amorphous SiO₂ film surface with an areal OH density of 4.1/nm², RuO4 adsorbed on a full inhibitor layer of methanesulfonic acid (bound by MeSO3H + OH* → CH3SO3* + H2O; 3.4 per nm²), less one molecule per cell,, 1.45 nm² surface unit cell by transition-state theory on r²SCAN+rVV10 (remark: not checked against measurements; one patch of a glass that a learned potential made; the slab has a lower form; with estimated vibrations) => Arrhenius activation energy of molecular desorption (250 °C) 0.50 eV, log10 of the prefactor of molecular desorption in s⁻¹ (250 °C) 15.4, log10 of the rate constant of molecular desorption in s⁻¹ (150 °C) 9.4, log10 of the rate constant of molecular desorption in s⁻¹ (250 °C) 10.6, log10 of the rate constant of molecular desorption in s⁻¹ (350 °C) 11.3